First-principles data

At the r2SCAN level, VTi3Si2Ge2 (space group Pm) shows a ⟨d⟩ from the V site to its 7 NNs of 2.620 Å.